{"formula": "SnGeCl4", "sg": "C2/m", "xc": "r2SCAN+rVV10", "atomic volume [Å³ per atom]": 27.3}
{"formula": "Sr3Ga2S6", "sg": "C2/c", "xc": "r²SCAN", "atomic volume [Å³ per atom]": 24.8}
{"formula": "NbV3W", "sg": "C2/m", "xc": "r²SCAN", "atomic volume [Å³ per atom]": 14.8}
{"formula": "ZrRuC", "sg": "P-62m", "xc": "r²SCAN", "atomic volume [Å³ per atom]": 12.6}